Computed values

r2SCAN+rVV10 with HSE06 band edges gives P63/mmc Be(0001) on Fm-3m CdO(100) (remark: this method failed a lab check: a barrier's change between two metals on one substrate) an electron barrier of -1.14 eV and a hole barrier of 2.02 eV.
r2SCAN+rVV10 with HSE06 band edges gives a WSi₂ (001) [I4/mmm] contact to ZnSnSb₂ (100) [I-42d] (remark: this method failed a lab check: a barrier's change between two metals on one substrate) an electron barrier of 0.390 eV and a hole barrier of -0.0275 eV.
r2SCAN with HSE06 band edges gives the C₄₉-TiSi₂/BP (110) metal-semiconductor junction (remark: this method failed a lab check: a barrier's change between two contacts on one III–V crystal; this method failed a lab check: a barrier's change between two nitrides or other such compounds on Si or Ge) an electron barrier of 1.17 eV and a hole barrier of 0.780 eV.
r2SCAN with HSE06 band edges predicts that the Zr₂Si/SiGe (100) metal-semiconductor junction has an electron barrier of 0.496 eV and a hole barrier of 0.538 eV.
r2SCAN+rVV10 with HSE06 band edges gives a TaAs₂ (10-1) [C2/m] contact to Ba₂ZrO₄ (110) [I4/mmm] (remark: this method failed a lab check: a barrier's change between two metals on one substrate) an electron barrier of 1.57 eV and a hole barrier of 3.04 eV.
r2SCAN+rVV10 with HSE06 band edges gives a MoP (10-10) [P-6m2] contact to Ag₃PS₄ (010) [Pmn2₁] (remark: this method failed a lab check: a barrier's change between two metals on one substrate) an electron barrier of 1.07 eV and a hole barrier of 1.23 eV.
r2SCAN+rVV10 with HSE06 band edges predicts that a Ni₂Si (001) [Pnma] contact to AgCoO₂ (0001) [P6₃/mmc] (remark: this method failed a lab check: a barrier's change between two metals on one substrate) has an electron barrier of 1.50 eV and a hole barrier of 1.29 eV.
r2SCAN+rVV10 with HSE06 band edges predicts that TiN (001) bonded to B-type pentoxide-structured Ta₂O₅ (110) has an electron barrier of 0.995 eV.